Calculated properties

* La₅NO₂Se₄ in C2/m, No. 12: r2SCAN meta-GGA hole mass (harmonic mean over directions) 2.165 m_e
* Nb₂CrMn in Fm3̄m, No. 225, (110) slab, 6.5 Å thin film: DFT (PBEsol) density of states within about 0.2 eV of the Fermi level 1.052 states/eV per atom, spin polarisation near the Fermi level -16.00 %, largest spin moment on one atom 1.730 μB
* Mo₃VSeTe₇ in P3m1, No. 156, tellurium-site bismuth (Bi_{Te}) (site 6 of 7), 1 out of 21: rVV10 net spin moment of the cell 3.956 μB, largest spin moment on one atom 1.242 μB
* Sn₂Ge₂STe₃ in R3m, No. 160: HSE06 hybrid DFT calculated widest gap near the Fermi level 0.593 eV, calculated gap between filled and empty levels 0.593 eV
* EuFe₂Si₂ in I4/mmm, No. 139, (101) slab, 7.3 Å thin film: DFT (PBEsol) density of states within about 0.2 eV of the Fermi level 1.491 states/eV per atom, spin polarisation near the Fermi level 45.31 %, largest spin moment on one atom 6.580 μB
* Hf₂ZrTiTe₈, free-standing 2D crystal: AM05 density of states within about 0.4 eV of the Fermi level 0.357 states/eV per atom
* RhPdZnGa, slab cut parallel to the (110) plane, about 8 Å thick, with aluminum in place of the outermost gallium: HSE06 hybrid DFT calculated band gap 0.00 eV
* In4Te3S, sheet: r2SCAN meta-GGA calculated band gap 1.60 eV
* Mg2CdZn2O5 in I-4m2, Sb substituting for Cd, 1 in 5: PBEsol+D3 (remark: doubtful: it includes the strain energy of another functional's geometry) substitution energy 1.55 eV
* gamma-Ni₃₁Si₁₂, neutral missing nickel atom (VNi) (site 2 of 8), Si-rich environment, 43 atoms per supercell: LAK (remark: doubtful: it includes the strain energy of another functional's geometry) formation energy 0.54 eV
* NbMo₈ in I4/mmm, No. 139, (110) slab, 6.7 Å thin film: DFT-LDA density of states within about 0.2 eV of the Fermi level 1.054 states/eV per atom
* Co2ZrSi2 in I4/mmm, Ag substituting for Zr, 1 in 5: DFT (PBEsol) density of states within about 0.4 eV of the Fermi level 0.535 states/eV per atom
* CaCu₄Zn₂, slab cut parallel to the (101) plane, thickness ≈ 8 Å, indices referred to the ordered cell, Au substituted for the outermost Cu: HSE06 hybrid DFT work function 4.61 eV
* magnesium orthosilicate in P3̄m1, No. 164: HSE06 hybrid DFT formation energy -2.87 eV per atom; vs experimental value: Mg2SiO4 (forsterite, Pnma): formation enthalpy -2178.5 kJ/mol (298 K)
* In₃Ga₂Al₂Sb₇ in Cm, No. 8, neutral missing indium atom (VIn) (site 2 of 3), 42-atom supercell, referenced to the pure elements: r2SCAN meta-GGA formation energy 2.42 eV
* BaCu₂HfSe₄ in I222, No. 23, (100) slab, 12.6 Å thin film: sX-LDA (remark: doubtful: it includes the strain energy of another functional's geometry) surface energy 0.45 J/m²